Calculated properties

Compound & Space group & Functional & Result & expt. \\
\hline
W2Co3Ru3 & P-6m2 & r2SCAN & density 13.52 g/cm³; energy above competing phases 80 meV/atom; cohesive energy 6.07 eV/atom; states at Fermi level 0.59 per eV per atom & - \\
ReI3 & C2/m & r²SCAN+rVV10 & density 6.30 g/cm³; energy above competing phases 10 meV/atom; cohesive energy 3.15 eV/atom & ReI3 (phase not stated): density 6.37 g/cm³ \\
AlBa2KO4 & Pnma & r2SCAN & density 4.85 g/cm³; energy above competing phases -9 meV/atom; cohesive energy 5.28 eV/atom & - \\
CaLiB9 & C2/m & r2SCAN & density 2.22 g/cm³; energy above competing phases 18 meV/atom; cohesive energy 5.76 eV/atom & - \\
NbSiP & C2/m & r2SCAN & density 5.02 g/cm³; energy above competing phases 312 meV/atom; cohesive energy 5.25 eV/atom; states at Fermi level 0.26 per eV per atom & - \\
AlPd5Fe3 & C2 & r2SCAN & density 9.56 g/cm³; energy above competing phases 99 meV/atom; cohesive energy 4.49 eV/atom; states at Fermi level 0.50 per eV per atom & - \\
SnPt4 & P4/m & PBEsol & density 18.82 g/cm³; energy above competing phases 33 meV/atom; states at Fermi level 0.96 per eV per atom & - \\
Mn17Mg13O48 & P-1 & r²SCAN+U & density 4.20 g/cm³; energy above competing phases 35 meV/atom & - \\
Ca3NiMnO6 & R-3c & r²SCAN+U & density 4.34 g/cm³; energy above competing phases 2 meV/atom & - \\
Bi2Pb2O4Te & I4/mmm & r²SCAN+rVV10 & density 9.50 g/cm³; energy above competing phases 9 meV/atom; cohesive energy 3.93 eV/atom & - \\
Be6PbGe5P12 & C2 & r2SCAN & density 3.83 g/cm³; energy above competing phases 45 meV/atom; cohesive energy 3.86 eV/atom & - \\
beta-V2O5 & P2_1/m & r²SCAN+U+rVV10 & density 3.88 g/cm³; energy above competing phases 26 meV/atom & V2O5 (Pmmn): density 3367 kg/m³ (298 K) \\
SnHf2 & P6_3/mmc & r2SCAN & density 12.35 g/cm³; energy above competing phases 65 meV/atom; cohesive energy 5.65 eV/atom; states at Fermi level 0.30 per eV per atom & - \\
Li2Cs3GeAsP2 & C2/m & rev-vdW-DF2 & density 4.13 g/cm³; energy above competing phases 4 meV/atom & - \\
SnGa4MgTe4I4 & P3m1 & r2SCAN & density 4.91 g/cm³; energy above competing phases 20 meV/atom; cohesive energy 2.79 eV/atom & - \\
TlLaW2O8 & P2 & r2SCAN & density 8.04 g/cm³; energy above competing phases 47 meV/atom; cohesive energy 6.25 eV/atom & - \\